DFT results

r2SCAN+rVV10 run on Tl3At2Br (Immm) finished: m*_h,b = 0.29 m0, hole eff. mass (a direction) = 0.50 m0, hole eff. mass (c direction) = 0.51 m0
r2SCAN+U run on KSrMnO4 (P212121) finished: first-neighbor distance r(Mn–O) = 1.68 Å, first-neighbor distance r(Sr–O) = 2.52 Å, first-neighbor distance r(K–O) = 2.61 Å
DFT (r2SCAN) run on Mg12In3Ga (P4/mmm) finished: σ_abs/V for a small spherical nanoparticle in water at λ = 400–700 nm = 7.5 μm²/μm³, σ_abs/V for a small spherical nanoparticle in water at λ = 700–1350 nm = 1.8 μm²/μm³
DFT (r2SCAN) run on V2GaC (R-3m) finished: logarithmic derivative of the magnetic moment with respect to volume = 9.98, incompressibility K = 164 GPa
DFT (r2SCAN) run on YGe2 (Cmmm) finished: σ_abs/V for a small spherical nanoparticle in water at λ = 400–700 nm = 17 μm²/μm³, σ_abs/V for a small spherical nanoparticle in water at λ = 700–1350 nm = 5.5 μm²/μm³
DFT (r2SCAN) run on SiO2 (C2221) finished: E above hull = 9 meV atom⁻¹, atomization energy per atom = 6.46 eV atom⁻¹, mass density = 2.23 g/cm³; vs measured: density = 2.26 g/cm³ (α-tridymite, natural mineral); SiO2 (quartz, P3121): cohesive energy = 434 kcal/mol
DFT (r2SCAN) run on ZrWMn (Imma) finished: total magnetic moment per atom = 0.00 μ_B/atom
DFT (r2SCAN) run on Bi2SnTe4 (R-3m) finished: r2SCAN E_g w/o SOC = 0.72 eV